{"formula": "bare α-Al2O3 (0001) substrate", "case": "C atom (in C2H5; bonded to 2 H and C, and to Al of the surface) of reacted GaEt3 (split into C4H10Ga (on Al and O) and C2H5 (on Al)), at a coverage of 0.73/nm²", "xc": "r2SCAN ΔSCF on r2SCAN+rVV10 geometries", "remark": "its lab check passed, but had no case like this; other products may be lower", "carbon 1s ionisation energy referred to the adsorbate-free surface's vacuum level after calibration against a single measured line [eV]": 288.06}
{"formula": "O3 adsorbed on α-cristobalite SiO2(101) with 4.9 F per nm²", "case": "coverage 0.61 per nm², intact", "xc": "r2SCAN+rVV10", "surface deformation energy [eV]": 0.01, "adsorbate preparation energy [eV]": 0.00, "interaction energy of adsorbate and substrate frozen in their adsorbed geometries [eV]": -0.30, "adsorption energy contribution from nonlocal vdW correlation [eV]": -0.14, "ΔZPE_ads [eV]": 0.03, "top harmonic vibrational wavenumber of the adsorbate [cm⁻¹]": 1242}
{"formula": "gas-phase dissociative ionization e⁻ + V(NMe2) → V + NMe2⁺ + 2 e⁻", "xc": "B2GP-PLYP-D3(BJ)//ωB97X-D3(BJ)", "remark": "not checked against measurements; a ground state's spin is unsure; the ion is taken intact, though it has a lower isomer", "minimum energy thermochemically required for the reaction at 0 K [eV]": 11.61}
{"formula": "gas-phase dissociative electron attachment e⁻ + SiEt2 → SiEt + C2H5⁻", "xc": "r2SCAN-D4//ωB97X-D3(BJ)", "remark": "not checked against measurements", "minimum energy thermochemically required for the reaction at 0 K [eV]": 3.14}